Q: What does PBEsol give for tetragonal NaLiRaSnSe₄ (I-4, no. 82) (under uniaxial strain of +3.6% in the [001] direction)?
A: The energy relative to the unstrained structure is 3.194 meV/atom and the σ (uniaxial, tension positive) is 0.964 GPa.

Q: What does r2SCAN give for rhombohedral Hg₅Se₂Te₃ (R3m, no. 160) (under uniaxial strain of -0.75% in the [1-100] direction)?
A: The energy relative to the unstrained structure is 0.173 meV/atom and the σ (uniaxial, tension positive) is -0.245 GPa.

Task: estimate the r2SCAN result for hexagonal AgAuAl₂O₄ (P-6m2, no. 187) (under uniaxial strain of +1% in the [0001] direction).
Answer: energy relative to the unstrained structure 1.541 meV/atom and σ (uniaxial, tension positive) 4.649 GPa

Q: What does PET-OMat-S (machine-learned potential) give for tetragonal Rb₂HgGeSe₄ (I-42m, no. 121) ((100)-plane biaxial strain: -1.5%, cell clamped out of plane)?
A: The energy relative to the unstrained structure is 2.327 meV/atom and the mean in-plane stress (negative in compression) is -0.818 GPa.

Q: What does MACE-MPA-0 (machine-learned potential) give for orthorhombic Cd₂Zn₃S₂Se₃ (Imm2, no. 44) (under uniaxial strain of -0.75% in the [010] direction)?
A: The energy relative to the unstrained structure is 0.253 meV/atom and the σ (uniaxial, tension positive) is -0.441 GPa.

Task: estimate the HSE06 result for rhombohedral AuSn₂ (R-3m, no. 166) (sheared by +2.25% between the [11-20] and [0001] axes) (remark: doubtful).
Answer: energy relative to the unstrained structure 0.682 meV/atom and shearing stress 0.392 GPa

Q: What does MACE-MPA-0 (machine-learned potential) give for rhombohedral CoPt₂Al₄ (R-3m, no. 166) ((0001)-plane biaxial strain: +2.4%, cell clamped out of plane)?
A: The energy relative to the unstrained structure is 18.68 meV/atom and the mean in-plane stress (negative in compression) is 7.840 GPa.

Task: estimate the CHGNet 0.3.0 (machine-learned potential) result for chalcopyrite AgInS2 (I-42d) (+3% shear strain between [100] and [001]).
Answer: energy relative to the unstrained structure 0.432 meV/atom and shearing stress 0.173 GPa

Q: What does LDA give for chalcopyrite ZnSnP2 (I-42d) (+0.8% uniaxial strain along [001])?
A: The energy relative to the unstrained structure is 0.355 meV/atom and the σ (uniaxial, tension positive) is 0.666 GPa.

Task: estimate the PBEsol result for trigonal ScGaAl₂N₄ (P3m1, no. 156) (under uniaxial strain of -0.5% in the [0001] direction).
Answer: energy relative to the unstrained structure 0.250 meV/atom and σ (uniaxial, tension positive) -1.171 GPa

Task: estimate the WC result for monoclinic Cu₂HgSiSTe₂Se (Cm, no. 8) (sheared by +3.6% between the [001] and [010] axes).
Answer: energy relative to the unstrained structure 2.280 meV/atom and shearing stress 0.827 GPa

Task: estimate the PET-MAD-S 1.6 (machine-learned potential) result for tetragonal HfSiO₄ (I4₁/amd, no. 141) (+1% (100) biaxial strain).
Answer: energy relative to the unstrained structure 3.633 meV/atom and mean in-plane stress (negative in compression) 5.327 GPa

Task: estimate the r2SCAN+D3(BJ) result for ZrSe2 (R-3m) (+1.5% biaxial strain in the (0001) plane, other dimensions held).
Answer: energy relative to the unstrained structure 4.838 meV/atom and mean in-plane stress (negative in compression) 1.967 GPa

Task: estimate the PET-OMat-S (machine-learned potential) result for orthorhombic Y₂Fe₄Si₃Ge (Amm2, no. 38) ((001)-plane biaxial strain: +2.4%, cell clamped out of plane).
Answer: energy relative to the unstrained structure 15.66 meV/atom and mean in-plane stress (negative in compression) 6.499 GPa

Task: estimate the SevenNet-0 (machine-learned potential) result for orthorhombic ReRh₂ (Cmcm, no. 63) (+2% (010) biaxial strain).
Answer: energy relative to the unstrained structure 7.370 meV/atom and mean in-plane stress (negative in compression) 4.276 GPa

Task: estimate the r2SCAN result for tetragonal MgCd₄Te₅ (I-4m2, no. 119) (-3% (001) biaxial strain).
Answer: energy relative to the unstrained structure 8.242 meV/atom and mean in-plane stress (negative in compression) -1.295 GPa

Task: estimate the PBEsol result for rhombohedral KLaS₂ (R-3m, no. 166) (under uniaxial strain of -1.5% in the [1-100] direction).
Answer: energy relative to the unstrained structure 1.346 meV/atom and σ (uniaxial, tension positive) -1.011 GPa

Q: What does r2SCAN give for Ba5P4 (Cmce) (+3% biaxial strain in the (001) plane)?
A: The energy relative to the unstrained structure is 13.94 meV/atom and the mean in-plane stress (negative in compression) is 2.166 GPa.

Q: What does PET-OMat-S (machine-learned potential) give for hexagonal NbRuSi (P-6m2, no. 187) ((10-10)-plane biaxial strain: +3%, cell clamped out of plane)?
A: The energy relative to the unstrained structure is 34.90 meV/atom and the mean in-plane stress (negative in compression) is 11.51 GPa.

Task: estimate the r2SCAN result for tetragonal Ge₃Si₅ (P-4m2, no. 115) (+1.2% (110) biaxial strain).
Answer: energy relative to the unstrained structure 3.009 meV/atom and mean in-plane stress (negative in compression) 1.958 GPa

Q: What does vdW-DF2 give for monoclinic HfZrS₃Te (Cm, no. 8) (-1.5% (100) biaxial strain)?
A: The energy relative to the unstrained structure is 5.029 meV/atom and the mean in-plane stress (negative in compression) is -1.846 GPa.

Q: What does PBEsol give for trigonal YAlO₃ (P3m1, no. 156) ((0001)-plane biaxial strain: -3%, cell clamped out of plane)?
A: The energy relative to the unstrained structure is 28.98 meV/atom and the mean in-plane stress (negative in compression) is -13.78 GPa.

Q: What does PBEsol give for rhombohedral Cd₄ZnSTe₄ (R3m, no. 160) (-1% (11-20) biaxial strain)?
A: The energy relative to the unstrained structure is 1.446 meV/atom and the mean in-plane stress (negative in compression) is -0.750 GPa.

Task: estimate the PET-OMat-S (machine-learned potential) result for pyrochlore Lu2Ti2O7 (Fd-3m) (+1% biaxial strain in the (001) plane).
Answer: energy relative to the unstrained structure 2.765 meV/atom and mean in-plane stress (negative in compression) 3.808 GPa

Task: estimate the r2SCAN result for monoclinic GaAlInB₂N₅ (Cm, no. 8) (-1.6% (001) biaxial strain).
Answer: energy relative to the unstrained structure 6.611 meV/atom and mean in-plane stress (negative in compression) -7.181 GPa

Task: estimate the PBEsol result for tetragonal SiTe₂ (I-42d, no. 122) (under uniaxial strain of +0.8% in the [001] direction).
Answer: energy relative to the unstrained structure 0.047 meV/atom and σ (uniaxial, tension positive) 0.050 GPa

Q: What does PBEsol give for tetragonal Cu₂InGaS₄ (I-4, no. 82) (sheared by +5.4% between the [001] and [110] axes)?
A: The energy relative to the unstrained structure is 7.869 meV/atom and the shearing stress is 2.390 GPa.

Task: estimate the MACE-MPA-0+D3(BJ) (machine-learned potential) result for trigonal CsTiO₆I (P312, no. 149) (-1% (0001) biaxial strain).
Answer: energy relative to the unstrained structure 2.027 meV/atom and mean in-plane stress (negative in compression) -1.850 GPa

Task: estimate the PET-MAD-S 1.6 (machine-learned potential) result for diamond cubic Sn (+1% (111) biaxial strain).
Answer: energy relative to the unstrained structure 1.848 meV/atom and mean in-plane stress (negative in compression) 0.814 GPa

Q: What does PET-MAD-S 1.6 (machine-learned potential) give for monoclinic La₂Rh₂Ag (P2/m, no. 10) (-2.4% (001) biaxial strain)?
A: The energy relative to the unstrained structure is 12.95 meV/atom and the mean in-plane stress (negative in compression) is -3.885 GPa.

Task: estimate the PBEsol result for orthorhombic InAl₄Sb₅ (Imm2, no. 44) ((001)-plane biaxial strain: +3%, cell clamped out of plane).
Answer: energy relative to the unstrained structure 18.25 meV/atom and mean in-plane stress (negative in compression) 3.029 GPa

Q: What does SevenNet-l3i5 (machine-learned potential) give for BaCuAlSi2 (I-4m2) (+1.6% uniaxial strain along [001])?
A: The energy relative to the unstrained structure is 0.947 meV/atom and the σ (uniaxial, tension positive) is 0.945 GPa.